Calculated properties

At the HSE06 level, F-43m GaSb(100) on P-4m2 CdZnTe2(001) [zincblende (100)], fit 4 (remark: not checked against measurements) shows a valence band step from the substrate to the film of 0.49 eV and a conduction band step from the substrate to the film of -0.40 eV. According to r2SCAN+rVV10 with HSE06 band edges, monoclinic LaNbO₄(221̄) grown on tetragonal SrMoO₄(112) has a valence band step from the substrate to the film of 0.69 eV and a conduction band step from the substrate to the film of 0.77 eV. According to r2SCAN+rVV10 with HSE06 band edges, I-42m NiSi3P4(102) on P42/mnm GeO2(100) has a valence band step from the substrate to the film of 3.51 eV and a conduction band step from the substrate to the film of 0.67 eV. According to r2SCAN+rVV10 with HSE06 band edges, orthorhombic AlGaN₂(010) [wurtzite (10-10)] grown on cubic PbSe(100) has a valence band step from the substrate to the film of -1.72 eV.